Simulation summary

formula, space group, case, lab value, functional, result
Nb3Te2, "I4/mmm, #139", "neutral Nb-on-Te antisite (NbTe), 25-atom cell, Te-rich", -, rev-vdW-DF2, defect formation enthalpy ΔHf 3.11 eV
zinc orthotitanate, "P4_322, #95", "Ge-on-Zn substitution (GeZn) (6-fold site), 1 in 8", "undoped Zn2TiO4 (cubic inverse spinel, Fd-3m): optical gap = 3.44 eV (direct Tauc plot, phase assigned within multiphase powder, diffuse reflectance Tauc plot)", DSH, computed width of the largest electronic gap close to EF 2.527 eV; computed energy gap between occupied and unoccupied states 1.772 eV